BiLaZn2O6 (R-3, no. 148), under +3.6% shear between [11-20] and [1-100] by N12 → effective mass of electrons 0.52 m_e
HfVS4 (I-4, no. 82), moments aligned ferromagnetically by WC (remark: doubtful: the average over energy may be far from the value at the Fermi level itself, and can even change the other way) → electronic density of states near the Fermi level (within about 0.4 eV) 0.490 states/eV per atom
C6H6N2O2Te (P-1, no. 2) by MACE-MPA-0+D3(BJ) (machine-learned potential) → frequency of the lowest Γ-point optical mode (negative values denote imaginary frequencies) 33.35 cm-1
ZrSn2S4Te2 (P-3m1, no. 164), under an applied pressure of 8 GPa by OFR2 → electronic density of states near the Fermi level (within about 0.2 eV) 0.314 states/eV per atom
Ir2B3 (P63/mmc), on the lattice of Co2B3 by r2SCAN+rVV10 → electronic density of states near the Fermi level (within about 0.2 eV) 0.208 states/eV per atom
SnPb3SeTe3 (R3m, no. 160) by r²SCAN → calculated Eg 0.74 eV
ordered Mo0.5W0.5ZrS4 (P3m1, no. 156) by rVV10 → mean atomic volume 20.6 Å^3/atom
brookite TiO2 (Pbca), +1.5% biaxial strain in the (001) plane, other dimensions held by r²SCAN → directionally averaged hole effective mass (harmonic mean) 1.579 m_e, energy relative to the unstrained structure 6.636 meV/atom, average of the two in-plane principal stresses (tension taken as positive) 6.950 GPa [experimental value: unstrained TiO2 (anatase, I41/amd): hole mass 0.8 m_e]